First-principles data

When an unsupported nanowire of diameter 0.91 nm with its axis along [100], made of cubic NiAl (Pm-3m) (16 atoms per unit cell, composition Al8Ni8) is calculated with DFT-r2SCAN (remark: this method missed its lab check on elements' work functions; magnetic here, unlike the bulk, perhaps spuriously), the workfunction ϕ is 4.51 eV.
When the gas-phase dissociative electron attachment e⁻ + (SiMe2O)3 → C6H17O3Si3⁻ (SMILES [CH2][Si]1(C)O[Si](C)(C)O[Si](C)(C)O1) + H (parent molecule: hexamethylcyclotrisiloxane) is calculated with ωB97M-V//ωB97X-D3(BJ) (remark: not checked against measurements), the reaction threshold energy from thermochemistry at 0 K is 2.97 eV.
When a tantalum atom occupying an aluminum lattice site in cubic In3AlAs4 (P-43m) (ordered alloy) is calculated with DFT-HSE06, the highest thermodynamically stable charge state is 2 e and the lowest stable charge state q is 0.00 e.
We ran r2SCAN+rVV10 on r2SCAN geometries on interstitial Li in amorphous SiOCN containing 11% H (q = 0, average of the lowest-energy sites of the cells) (remark: not checked against measurements; the glass is a bond-switching model; charge or spin leaves the guest in some cells) and found that its heat of solution relative to bulk Li is -0.13 eV and its solution energy referenced to the isolated Li atom is -1.75 eV.
When the gas-phase reaction Ge(vinyl)4 → Ge(vinyl)3 + vinyl is calculated with a collision-limit estimate on ωB97M-V//PBE0-D3(BJ) (remark: not checked against measurements), the upper limit of log10 k∞ (k∞ in s⁻¹) at 200 °C is -20.1, the upper limit of log10 k∞ (k∞ in s⁻¹) at 300 °C is -13.2 and the upper limit of log10 k∞ (k∞ in s⁻¹) at 400 °C is -8.3.
We ran DFT-PBEsol on Sr-doped wurtzite ZnO with Sr on 8.33% of cation sites (fully relaxed, single Zn44Sr4O48 SQS, single domain) (remark: not checked against measurements) and found that its piezoelectric stress coefficient e33 is 1.29 C/m2, its piezoelectric stress coefficient e31 is -0.61 C/m2, its piezoelectric stress coefficient e15 is -0.47 C/m2 and its e31,f is -1.32 C/m2.
We ran r2SCAN+rVV10 on the reaction Si-O + HF → Si-F + H-O of one molecule with one Si-O bond in H-containing amorphous SiOCN (11 at.% H, simulated as Si40O40N18C10H14) (at one 1.63 Å bond picked as typical, with the attacked Si bonded to 2 O, 1 N and 1 C, and the leaving O to 2 Si at an angle of 126° to the bond, in the product) (remark: the glass is a bond-switching model; the attacked bond doesn't fully break) and found that its distance between the attacked Si and the leaving O is 1.93 angstrom, its interatomic distance from the attacked Si center to the F of the reacting molecule is 1.65 angstrom, its separation between the incoming molecule's F and the transferred H is 1.95 angstrom and its distance d(O–H) between the leaving and transferred atoms is 0.99 angstrom.
We ran LAK with a full core hole on r2SCAN geometries on an O atom (neighbours Zn at 1.98 Å (which has 4 O), Zn at 1.99 Å (4 O), In at 2.24 Å (6 O), In at 2.38 Å (6 O)) in amorphous In-Ga-Zn-O (In:Ga:Zn = 5:1:3) (melt-quench model no. 1, without defects, 1 eV smearing, energy calibration from the experimental ZnO peak position) (remark: not checked against measurements; a learned potential made the glass) and found that its maximum cross-section σ_max of the 1st of 4 O K-edge absorption peaks is 0.91 Mb, its maximum cross-section σ_max of O K-edge absorption peak 2 of 4 is 0.87 Mb, its O K-edge XAS peak height (absolute cross section, 3rd of 4 peaks) is 0.81 Mb and its O K-edge NEXAFS peak height (absolute cross section, 4th of 4 peaks) is 0.40 Mb.
We ran RPBE//rev-vdW-DF2 on the bond scission of adsorbed CH2C(CH2)OH that gives CH2C(CH2)O* and H* on copper (111) and found that its reaction barrier measured from the adsorbed reactant is 1.00 eV.
We ran ωB97M-V//PBE0-D3(BJ) on the gas-phase reaction ZnCl2 + H2S → ZnCl(SH) + HCl (remark: not checked against measurements; the barrier from the reactants' complex may be much higher) and found that its one-step enthalpic barrier at 298 K, measured from the isolated reactants is 35.0 kJ mol⁻¹, its ΔG^‡ at 298 K, 1 bar for one step, referenced to isolated reactants is 72 kJ mol⁻¹, its ΔG^‡ at 500 K, 1 bar for one step, referenced to isolated reactants is 97 kJ mol⁻¹ and its ΔG^‡ at 700 K, 1 bar for one step, referenced to isolated reactants is 122 kJ mol⁻¹.
When the gas-phase dissociation Hf(MeCp)2Me(OMe)⁺ → Hf(MeCp)Me(OMe)⁺ + MeCp is calculated with ωB97M-V//ωB97X-D3(BJ) (remark: not checked against measurements), the energy change on dissociation at 0 K is 2.31 eV.
We ran RPBE//r2SCAN+rVV10 on the removal of one surface atom as NH3(g) on GaN(0001), with OH on three in four of the top Ga atoms and H2O on the rest, after adsorbing 1.9 HF per nm² (1.05 nm² cell) (remark: not checked against measurements; an upper bound; the polar slab has an unscreened field; the starting surface has a lower form) and found that its minimum removal energy over the sites sampled, any ligands coming from the surface is 1.51 eV.
We ran RPBE//rev-vdW-DF2 on the reaction Ru(hfac)2* → Ru(hfac)* + hfac* on Ru(0001) (hfac: hexafluoroacetylacetonate) and found that its reaction barrier measured from the adsorbed reactant is 0.78 eV.
We ran optB88-vdW//r2SCAN+rVV10 on the reaction HfCl4 → HfCl3* + Cl* at a full inhibitor layer of ethanol (bound by EtOH + OH* → C2H5O* + H2O; 5.9 per nm²), less one molecule per cell, on amorphous HfO2 with 6.7 OH per nm² (1.19 nm² cell) (remark: not checked against measurements; one patch of a glass that a learned potential made) and found that its reaction energy to the adsorbed products, relative to the separated reactants is -0.76 eV.
We ran DFT-HSE06 on Ga-doped wurtzite AlN with Ga on 66.7% of cation sites (fully relaxed Ga32Al16N48 supercell, one special quasi-random structure) (remark: this method missed its lab check) and found that its calculated bandgap energy (counting any defect levels) is 4.0 eV.
When a free-standing (100) film of 8 cation layers cut from tetragonal (P42/nmc) Hf0.5Zr0.5O2 (indexed on a 3.6 × 3.6 × 5.2 Å cell, Hf and Zr in alternate planes, with 5 H2O taken up on each face per 37 Å² cell) is calculated with r2SCAN+rVV10 (remark: not checked against measurements; some molecules are loosely bound and turn easily; sensitive to the arrangement of H), the Δd_7,8/d_bulk (cation layers counted from the higher-vacuum-level face) is -17.0 %.
When a tantalum atom occupying an aluminum lattice site in monoclinic ScAl7N8 (Cm) (ordered compound, not a random alloy, Wyckoff site 2a, 4 × N at d_avg = 1.91 Å) is calculated with r2SCAN with HSE06 band edges, the zero-phonon transition energy for hole capture by the q = +1 defect is 3.36 eV, the lattice reorganization energy λ (h⁺ capture, initial q = +1) is 0.79 eV, the avg. phonon energy (h⁺ capture at q = +1) is 82 meV, the Huang–Rhys factor (lower bound) for hole capture in the +1 charge state is 9.6, the classical barrier height Eb for nonradiative h⁺ capture at q = +1 is 2.10 eV and the PL FWHM (300 K, hole capture, initial charge +1) is 0.62 eV.
We ran rev-vdW-DF2//r2SCAN+rVV10 on the reaction NH2* + aniline → NHPh* + NH3 (surface group's replacement) on amorphous Si3N4 with 4.3 NH2 and 4.3 NH per nm² (lateral cell size 1.16 nm²) (remark: not checked against measurements; its edge-sharing tetrahedra may be unusually reactive; one patch of a glass that a learned potential made) and found that its energy of the separated products relative to the separated reactants is -0.26 eV, its energy of the adsorbed products relative to the separated reactants, prior to desorption is -0.76 eV and its desorption energy of the gas-phase product is 0.50 eV.
When the reaction SiH4(g) + Cl* → SiH3* + HCl(g) (exchange with a surface group; the two bonds swap partners) at a surface Si atom on Si(110) surface with Cl termination (lateral cell area of 1.25 nm²) is calculated with ωB97M-V//r2SCAN+rVV10 with a CCSD(T) cluster correction (remark: not checked against measurements; includes the strain of a crowded layer), the energy barrier measured from the adsorbed state is 3.75 eV, the ETS − E(separated reactants) is 3.57 eV, the Ea,rev (from adsorbed products) is 3.21 eV and the effective energy barrier including the desorption step (largest climb from any state to any later state) is 3.75 eV.
We ran LAK on trigonal RhGe4 (P3121) (r2SCAN-relaxed structure) and found that its ρ₀λ product along a (constant mean free path approximation) is 54.4 ×10⁻¹⁶ Ω m², its ρλ along the c axis at constant λ is 21.7 ×10⁻¹⁶ Ω m² and its resistivity-mean free path product ρλ in the constant-λ approximation (from the orientationally averaged conductivity) is 36.2 ×10⁻¹⁶ Ω m².
When a single Ga adatom on suspended graphene containing a H-passivated divacancy, one H on each of its 4 edge atoms is calculated with rev-vdW-DF2 on r2SCAN+rVV10 geometries (remark: the same calculation in r2SCAN+rVV10 missed its lab check), the E_ads at the most favorable site, referenced to the isolated atom, positive for binding is 1.15 eV, the energy of the transition state for crossing the sheet, with the free atom as zero is 0.83 eV, the lowest-energy-site energy with respect to an adatom on the pristine monolayer is -0.13 eV and the ΔETS for passing through the sheet (ref. adatom on pristine sheet) is 1.85 eV.
We ran transition-state theory on HSE06-D3(BJ)//r2SCAN+rVV10 on the reaction [C4H9S]* + HfCl4 → Cl* + [C4H9S]HfCl3 at a full inhibitor layer of butanethiol (bound by BuSH + OH* → C4H9S* + H2O; 5.6 per nm²), less one molecule per cell, on Cu2O(100) with 5.6 bridging OH per nm² (a model of copper's native oxide) (1.43 nm² cell, gas at 10 Pa) (remark: not checked against measurements; from a constrained structure, not a true saddle; the true top may be higher; with estimated vibrations) and found that its log10 of the rate constant from the adsorbed state in s⁻¹ at 250 °C is -7.8.
When a free-standing (001) film of 6 cation layers cut from polar orthorhombic (Pca21) ZrO2 (polar axis c, with 1 × (OH⁻ added on the positive face and H⁺ added on the negative face) per 27 Å² cell) is calculated with r2SCAN on r2SCAN+rVV10 geometries (remark: not checked against measurements; sensitive to the arrangement of H), the vacuum level difference between the polar faces (positive minus negative) is -0.04 eV.
We ran DFT-r2SCAN on a free-standing 0.44 nm thick (100) film of CoSi (P213) (8 atomic layers, both faces Co/Si-terminated and cut 1.32 Å above the next Co/Si layer, 300 K, current along the less conductive in-plane <100> axis, by projection on atomic spheres) (remark: magnetic here, unlike the bulk, perhaps spuriously; functionals differ widely on its moments) and found that its relative contribution of atomic layer 1 from the top (silicon) to the ballistic conductance is 4.1 %, its relative contribution of atomic layer 2 from the top (cobalt) to the ballistic conductance is 22.6 %, its relative contribution of atomic layer 3 from the top (cobalt) to the ballistic conductance is 23.6 %, its relative contribution of atomic layer 4 from the top (silicon) to the ballistic conductance is 2.3 %, its relative contribution of atomic layer 5 from the top (silicon) to the ballistic conductance is 2.9 % and its relative contribution of atomic layer 6 from the top (cobalt) to the ballistic conductance is 23.8 %.
We ran PBE0-D3(BJ) on the gas-phase reaction EtCpH → EtCp + H (EtCpH: 1-ethylcyclopentadiene) (remark: not checked against measurements) and found that its enthalpy of reaction at 298 K is 323.5 kJ mol⁻¹ and its entropy change of the reaction at 298 K and 1 bar is 121 J/(mol K).
When layer of I adatoms on the Al-terminated (001) surface of θ-phase CuAl2 (lateral cell area: 1.46 nm²) is calculated with optB88-vdW//rev-vdW-DF2 (remark: not checked against measurements; the surface itself rearranges), the adlayer formation energy per adsorbate at 7.5/nm², with gas-phase I2 as the reference state is -1.46 eV and the adlayer formation energy per adsorbate at 8.2/nm², with gas-phase I2 as the reference state is -1.39 eV.
When an O atom (bonded to 3 Ga; 2.89 Å from the defect) at an O vacancy holding one H (charge -1; as H on metal; the missing O was bonded to 1 In and 2 Ga; nearest metals Ga at 1.9 Å, In at 2.0 Å, Ga at 2.4 Å, Ga at 3.4 Å and Ga at 3.6 Å) in a-In-Ga-O (cation ratio In:Ga = 1:5) is calculated with DFT-r2SCAN (remark: not checked against measurements; a learned potential made the glass; metals trap two of the electrons, and in HSE06 such forms are almost never as stable as charge +1; without the cell's charged background, about 0.2 eV higher per unit of positive charge; with the core hole its sign may differ), the initial-state O 1s core-level binding energy shift relative to the O average in the defect-free film is -0.03 eV and the initial-state O 1s core-level shift (CLS) from the same atom's binding energy in the pristine structure is 0.21 eV.
We ran r2SCAN+rVV10 on a single Co adatom on Ag(111) and found that its nearest-neighbor Ag distance at the lowest-energy site is 2.56 angstrom, its Δz from the clean surface's topmost atom, at the most stable binding site is 1.89 angstrom, its q_Bader at the most stable adsorption site is 0.21 e, its absolute value of the Hirshfeld-projected spin moment on the adatom, most stable site is 2.14 μ_B and its energy in the hcp hollow less that in the fcc hollow is 0.004 eV.
When a C atom (bonded to H, 2 C and Mg; C-C 1.42 Å, C-Mg 2.31 Å; one of 4 alike) of gaseous bis(ethylcyclopentadienyl)magnesium (Mg(EtCp)2) (free molecule) is calculated with PBEsol ΔSCF on r2SCAN+rVV10 geometries (remark: its lab check passed, but lacked some of these elements), the C 1s binding energy (referenced to the vacuum level, calibrated to one measured line) is 289.82 eV and the C 1s core-level shift with respect to C bound to 4 H atoms in gaseous CH4 is -1.02 eV.
We ran RPBE//r2SCAN+rVV10 on the reaction O(surface) + 2 HF(g) → 2 F(surface) + H2O(g) on fluorinated rutile SnO2(110) (4.7 terminal F/nm², 4.7 bridging F/nm²) after replacement of 0.8 O/nm² with 2 F each (A = 1.29 nm² per surface cell) (remark: not checked against measurements; a rebuilt layer, which a real surface needn't reach; sensitive to the slab's thickness) and found that its integral reaction energy at this coverage, averaged from zero coverage is -0.18 eV.
We ran LDA on r2SCAN+rVV10 geometries on an unsupported slab model of β-Ga2O3(001) built from 6 cation layers of the C2/m crystal (Miller indices referred to a 12.2 × 3.0 × 5.8 Å cell, 2×1 surface cell, 2 HCl adsorbed per 37 Å² cell on each surface) (remark: not checked against measurements) and found that its surface energy per unit area (mean of both faces, relative to the crystal and free HCl at 0 K) is -0.6 J/m², its energy relative to the bulk β (C2/m) phase and free HCl at 0 K is -118.5 meV per cation and its mean HCl uptake energy per molecule, relative to the adsorbate-free film (negative if downhill) is -2.684 eV.
We ran LAK ΔSCF on r2SCAN geometries on an O atom (neighbours Zn at 1.95 Å (which has 4 O), Zn at 1.97 Å (5 O), Zn at 1.98 Å (3 O), In at 2.21 Å (4 O); 2.68 Å from the defect) at interstitial H (charge -1; as H on metal; nearest metals Zn at 1.6 Å, In at 2.0 Å, Zn at 2.8 Å, Zn at 3.5 Å and Zn at 3.6 Å) in amorphous In-Ga-Zn oxide (In:Ga:Zn = 2:1:2) (remark: not checked against measurements; a learned potential made the glass; usually not the lowest form at this charge; without the cell's charged background, about 0.2 eV higher per unit of positive charge) and found that its O 1s XPS binding energy shift vs. the mean over O atoms in the defect-free film is -0.77 eV.